First-principles data

We ran B3LYP-D4/C-PCM on the second intermediate in Si–O bond cleavage of Si(OH)₂F-OSiH₃ (SiO₂ cluster model) by H₂SO₄ in water (3 further explicit waters, etchant at 1 mol/L, its parts already together, associative path; at this point: adduct) and found that its distance between the central Si and the leaving O is 1.917 Å. When the gas-phase reaction Al(CH3)3 + SiH3OSiOSiH3 → Al(Si(CH3)(OSiH3)2)(CH3)2 (second reactant: a molecular model of a twofold Si, which is a silylene; surface modeled: silica) is calculated with CCSD(T)//ωB97X-D3(BJ) (remark: not checked against measurements; the new group bends back onto the metal, which a surface may not allow), the enthalpy change of the reaction at 298 K is -131.0 kJ mol⁻¹. When the etch reaction MgF2(s) + 2 NH3(g) → MgF2(NH3)2(g) of MgF₂ (bulk) [P42/mnm] is calculated with HSE06-D3(BJ)//r2SCAN+rVV10 (remark: only r2SCAN+rVV10 has a lab check's verdict), the overall energy of reaction per atom etched is 2.00 eV. When a free-standing (011) film of 8 cation layers cut from polar orthorhombic (Pca21) HfO2 (polar axis c, with 2 H2O taken up on each face and 1 × (H⁺ taken off on the positive face and H⁺ added on the negative face) per 37 Å² cell) is calculated with r2SCAN+rVV10 (remark: not checked against measurements), the average bond length in cation layer 1 from the positive polar surface is 2.072 Å, the average bond length in cation layer 2 from the positive polar surface is 2.134 Å, the average bond length in cation layer 3 from the positive polar surface is 2.131 Å, the average bond length in cation layer 4 from the positive polar surface is 2.131 Å, the average bond length in cation layer 5 from the positive polar surface is 2.130 Å and the average bond length in cation layer 6 from the positive polar surface is 2.133 Å. We ran PBE0-D3(BJ)//ωB97X-D3(BJ) on the gas-phase ion-pair formation e⁻ + ReO(NMe2) → Re(NMe2)⁺ + O⁻ + e⁻ (remark: not checked against measurements; a ground state's spin is unsure) and found that its thermochemical threshold at 0 K is 12.05 eV. We ran CCSD(T)//ωB97X-D3(BJ) on the gas-phase dissociative ionization e⁻ + TeMe(NHMe) → Te(NHMe) + CH3⁺ + 2 e⁻ (remark: not checked against measurements) and found that its thermochemical threshold at 0 K is 11.95 eV. When gaseous RuO (name: ruthenium monoxide) is calculated with ωB97M-V//ωB97X-D3(BJ) (remark: the triplet is spin-contaminated, so the true gap may differ much), the E(triplet) − E(quintet) is 0.38 eV. When a Se-for-O substitution in alpha-quartz SiO₂ [P3₂21] (N↑ − N↓ equivalent to 1 μB at q = -1 and 0 μB at q = -2, higher-lying local minimum at q = -2) is calculated with HISS (remark: one charge is never the lowest (negative U); it has rearranged away from the named sites; one vibration describes it poorly; such barriers missed their lab check, and real ones can be far lower), the E_b,n (classical, CC diagram, q = -1 before capture) is 0.86 eV and the electron capture barrier from Marcus theory (initial charge state -1) is 0.38 eV. When the surface reaction RuCl(CO)₃_ads → Ru(CO)₃_ads + Cl_ads on single-crystal Ru(0001) is calculated with harmonic transition-state theory on RPBE//rev-vdW-DF2, the base-10 logarithm of the forward reaction rate constant in s⁻¹ at 200 °C is 12.0, the base-10 logarithm of the forward reaction rate constant in s⁻¹ at 300 °C is 12.1, the base-10 logarithm of the forward reaction rate constant in s⁻¹ at 400 °C is 12.1 and the log₁₀(k_−1/s⁻¹), reverse step, per site with θ = 1 for each reacting adsorbate, T = 300 °C is 10.3. We ran HSE06 at r2SCAN's lattice on a F–Ge defect pair (F_C–Ge_Si) in 4H-SiC (4H polytype, charge +3, Cs symmetry, atom: the defect's F, with 3 Si as neighbours) and found that its highest single-atom vibrational wavenumber with all other atoms frozen is 279 cm⁻¹. We ran r2SCAN-D4//ωB97X-D3(BJ) on the gas-phase addition RuO4 + HCHO → RuO2(HCOO)(OH) (remark: not checked against measurements) and found that its enthalpy change of the reaction at 298 K is -203.9 kJ mol⁻¹. When O substituting for Ru in an off-center position in Ru₂Si [Pnma] (Ru 4c site with nearest-neighbor Si at 2.45 Å) is calculated with PBEsol (remark: not checked against measurements), the defect formation energy relative to the lowest-energy O site at the Ru-rich limit where a native defect becomes spontaneous is 0.58 eV, the defect formation energy relative to the lowest-energy O site at the Si-rich limit where a native defect becomes spontaneous is 0.00 eV and the E_f − E_f,min for O sites at mid-range chemical potentials is 0.24 eV. When an N atom (in a molecule with no bond to the surface; bonded to 2 C and Si; accepting an H bond from O) of intact adsorbed SiMe3(NMe2) on amorphous InGaZnO4 with 6.9 OH per nm² (coverage 0.86 per nm²) is calculated with r2SCAN ΔSCF on r2SCAN+rVV10 geometries (remark: not checked against measurements; one small patch, and a learned potential made the glass; the surface is metastable, as it has a lower form), the N 1s binding energy shift vs. N bound to 2 C and Si in gas-phase DMATMS is -0.10 eV, the initial-state shift ΔE_init(N 1s) relative to N bonded to 2 C and Si in a free Me3SiNMe2 molecule is 0.96 eV and the final-state component of the N 1s CLS vs N bonded to 2 C and Si in Me3SiNMe2(g) is -1.06 eV. We ran PBEsol ΔSCF on r2SCAN geometries on an Al atom (bonded to 4 O at 1.77 to 1.85 Å; 3.6 Å into the amorphous Al2O3 from the electrode's outer plane) in a stack of W(110)/amorphous Al₂O₃/W(110) stack (remark: atoms' shifts narrowly missed their lab check; one small model of the interface; the stack has a lower, rebuilt form; the shift's zero is unsure by a few tenths of an eV; the frozen core made Al's shifts 12% off in test molecules) and found that its core-level shift (CLS) of Al 2p from its mean binding energy in amorphous Al₂O₃ between 3 and 5.5 Å from the metal is 0.25 eV, its initial-state Al 2p binding-energy shift, referenced to the average in the a-Al₂O₃ at 3–5.5 Å from the metal is 0.24 eV and its electronic relaxation contribution to the Al 2p BE shift vs. the average over aluminum atoms 3 to 5.5 Å from the metal in amorphous Al₂O₃ is 0.01 eV. We ran PBEsol ΔSCF on r2SCAN+rVV10 geometries on a surface Si atom (bonded to Cl and 2 Si, and to N of the adsorbate; 1.5 Å below the adsorbate-free surface's top heavy atom) beside reacted NF3 (split into N (on Si) and 3 × F (on Si)) on Cl-terminated Si(100)-(2×1) (one Cl per dimer atom) (0.85 nm⁻² coverage) (remark: other products may be lower) and found that its Si 2p3/2 binding energy (referenced to the vacuum level of the adsorbate-free surface, calibrated to one measured line) is 105.74 eV and its XPS chemical shift of Si 2p3/2 from the substrate component is 0.73 eV. When the gas-phase reaction cyclo[CH(SiCl3)CHCHCHCH] → cyclo[C(SiCl3)CHCHCHCH] + H is calculated with a collision-limit estimate on PBE0-D3(BJ) with Lindemann falloff (remark: not checked against measurements), the log10 of the upper limit to the rate constant in s⁻¹ at 300 °C in 100 Pa of N₂ is -13.0. When gaseous ZnHBr is calculated with PBE0-D3(BJ), the d_Zn-H (central atom-ligand bond) is 1.508 Å, the d_Zn-Br (central atom-ligand bond) is 2.218 Å, the q(Zn) of the central atom, IAO is 1.13 e and the Bader partial charge on the Zn centre is 0.83 e. We ran r2SCAN on silicon (space group Fd-3m) substitutionally doped with antimony to 3.9×10²⁰ atoms/cm³ (0.781 atomic percent) (neutral dopants in a periodic supercell, lattice constants fixed at the undoped r2SCAN values, -43m site symmetry) (remark: not checked against measurements) and found that its mean radius R_1 of the first coordination shell of Sb is 2.560 Å, its displacement Δr of Sb relative to the host lattice site is 0.00 Å and its average bond length of the replaced host atom before doping is 2.357 Å. We ran r2SCAN+rVV10 on a Mo vacancy near the interface of h-BN on monolayer MoS2 (3.1 Å inside the 1L-MoS₂ from interface 2, site with 6 bonds to S) (remark: one site in one model; the carrier is trapped on other atoms nearby; not converged with the cell's size; a broken-symmetry spin state; the same calculation in HSE06 missed its lab check) and found that its U_eff = E(q+1) + E(q−1) − 2E(q) at q = +1 is 0.26 eV, its U_eff = E(q+1) + E(q−1) − 2E(q) at q = 0 is 0.74 eV, its U_eff = E(q+1) + E(q−1) − 2E(q) at q = -1 is 0.62 eV and its U_eff = E(q+1) + E(q−1) − 2E(q) at q = -2 is 0.69 eV. We ran r2SCAN-D4//ωB97X-D3(BJ) on the gas-phase dissociative electron attachment e⁻ + ZrCl2(OEt) → ZrCl2 + OEt⁻ (remark: not checked against measurements) and found that its thermochemical threshold at 0 K is 3.59 eV. When acid hydrolysis of the Sc–O bond in the Sc₂O₃ cluster model Sc(OH)₂(H₂O)-OSc(OH)₂(H₂O) by aqueous H₃O⁺ (3 extra explicit H2O, [etchant] = 1 M, hydrolysis pathway) is calculated with ωB97M-V/SMD//B3LYP-D4 (remark: this method missed its lab check; includes the metal's uptake of water; the metal may hold too few waters; forms with a further bridge, which can be much lower, were left out), the complexation free energy at 25 °C (reactant complex minus separated reactants) is -117.8 kJ mol⁻¹, the ΔG(separated reactants → TS) at 25 °C for Sc–O rupture is -53.3 kJ mol⁻¹ and the G(product complex) − G(separated reactants) at 25 °C is -60.2 kJ mol⁻¹. We ran ωB97M-V/SMD//B3LYP-D4 on the cleavage of the Si–Si bond in the Si cluster model Si(SiH₃)₂(OH)-SiH₃ by aqueous H₂F₃⁻ (3 additional explicit water molecules, 1 M etchant, associative mechanism) (remark: this method missed its lab check; the change with temperature is unreliable) and found that its Δ‡G at 80 °C (greatest increase from the reactants or any preceding local minimum) is 87.5 kJ mol⁻¹ and its base-10 logarithm of the per-bond Eyring rate in s⁻¹ at 80 °C and an etchant concentration of 1 mol L⁻¹ is -0.1. We ran r2SCAN + T-matrix and Boltzmann transport on a Si-for-P substitution in zinc-blende GaP (q = -1, defect density 1×10²⁰ cm⁻³, without phonon-carrier scattering) (remark: this method missed its lab check on dopants that give free carriers; the defect's scattering is probably a little low) and found that its κ_L (300 K, boundary MFP 20 nm) is 7.59 W/mK, its κ_L (300 K, boundary MFP 100 nm) is 20.0 W/mK and its κ_L (300 K, boundary MFP 1000 nm) is 50.7 W/mK. We ran r2SCAN+rVV10//rev-vdW-DF2 on adsorbed CH₃F on Al-terminated RuAl(100) (remark: the same calculation in rev-vdW-DF2 missed its lab check on binding energies) and found that its G_ads (harmonic), 10 Pa, 200 °C is 0.67 eV, its G_ads (harmonic), 10 Pa, 300 °C is 0.87 eV and its G_ads (harmonic), 10 Pa, 400 °C is 1.07 eV. We ran r2SCAN on TiSi₂ [Fddd] (C54 phase, b < a < c, uniaxial tension along [100], all other stress components relaxed) and found that its length of the most stretched Ti–Si bond at 10% tensile strain is 3.095 Å, its length of the most stretched Ti–Si bond at 11.2% tensile strain is 3.160 Å, its length of the most stretched Ti–Si bond at 11.6% tensile strain is 3.181 Å, its length of the most stretched Ti–Si bond at 11.9% tensile strain is 3.203 Å, its length of the most stretched Ti–Si bond at 12.2% tensile strain is 3.226 Å and its length of the most stretched Ti–Si bond at 12.5% tensile strain is 3.279 Å. We ran ωB97X-D3(BJ) on gaseous LiH (name: lithium hydride) and found that its Li–H interatomic distance is 1.595 Å. When an isolated pair of neutral Fe and Tl atoms (lowest electronic state found, head-on collision, by centre-of-mass energy) is calculated with scalar-relativistic CCSD(T) (remark: not checked against measurements; less sure, as one determinant describes the pair poorly), the distance of closest approach at 300 eV is 0.890 Å. When a suspended (010)-oriented film, 0.67 nm in thickness, of NiSi [Pnma] (slab of 4 atomic layers, ordered O adlayer (3.5 atoms/nm²) on the top surface, 300 K, transport along [100]) is calculated with r2SCAN (remark: not checked against measurements), the ballistic conductance per unit width is 3.37 G₀/nm, the specific ballistic conductance G_b/A is 0.391 ×10¹⁵ S/m², the per-area ballistic conductance ratio (G/A)/(G/A)_bulk is 0.604, the (σ/τ)/(σ/τ)_bulk at equal constant τ is 0.299 and the ballistic conductance ratio G/G_clean (same crystallographic direction) is 0.573. We ran transition-state theory on HSE06-D3(BJ)//r2SCAN+rVV10 (no better than guessing on published processes) on the initial uptake of tricarbonyl(trimethylenemethane)ruthenium after the inhibitor butylphosphonic acid (100 Pa; a layer with a one-molecule gap in each cell wherever it stays) on (100)-oriented Si substrate (2×1, every dimer atom bonded to one H) relative to an amorphous SiO₂ substrate (4.1 OH/nm²) (at 10 Pa precursor) (remark: r2SCAN+rVV10 missed its lab check on sticking probabilities; first steps on ideal surfaces, not a film's selectivity; one patch of a glass that a learned potential made; the reference surface relaxed to a lower form; the slab has a lower form; this approach missed its lab check on selectivity; uptake on H-terminated Si is rough; uptake on SiO2 may be too high) and found that its log10 of the ratio of the uptake rate on H-terminated Si to that on SiO₂ at 150 °C is 1.8, its log10 of the ratio of the uptake rate on H-terminated Si to that on SiO₂ at 250 °C is 2.0 and its log10 of the ratio of the uptake rate on H-terminated Si to that on SiO₂ at 350 °C is 2.0. When the reaction H* + H* → H2(g) (recombinative desorption) at neighbouring atoms of two dimers in one row (Ge-H and Ge-H) on otherwise clean Si(001)-2×1, with its top three layers of Ge (2.36 nm² cell) is calculated with RPBE//r2SCAN+rVV10 (remark: not checked against measurements; a state with two lone dangling bonds may have a lower, spin-polarized form), the E_rxn to fully separated products is 0.41 eV and the ΔE_r to the adsorbed product state, prior to desorption is 0.68 eV. When the reaction GaCl3(g) + H* → GaCl2* + HCl(g) (exchange with a surface group; the molecule's Cl atom bonds to the surface group's H atom, and the rest of the molecule stays on the surface) at a surface N adatom on GaN (0001) growth surface, 2×2, with N adatoms and H surface coverage (1.05 nm² slab cell) is calculated with HSE06-D3(BJ)//r2SCAN+rVV10 (remark: not checked against measurements), the reactant adsorption energy (negative if bound) is -3.57 eV, the reaction energy after desorption of the gaseous product, relative to the separated reactants is 0.29 eV, the pre-desorption reaction energy, from separated reactants to adsorbed products is -0.21 eV and the desorption energy of the volatile product is 0.50 eV. When the polar Pca2₁ phase of Hf₀.₅Zr₀.₅O₂ with 3.12 cat.% Al and 3.12 cat.% Ta (mechanically free, single SQS configuration Hf₁₅Zr₁₅AlTaO₆₄, uniform polarization flip, spacer layers turn polar and polar layers turn into spacers) is calculated with PBEsol (remark: not checked against measurements; another path to the same state is lower), the polarization switching barrier is 72.4 meV per formula unit.